Calculated properties

When the cubic ScAuSn(110)/monoclinic Cu₂SnS₃(010) heterojunction is calculated with r2SCAN+rVV10 with HSE06 band edges, the valence offset (film less substrate) is 0.89 eV and the conduction offset (film less substrate) is 0.44 eV.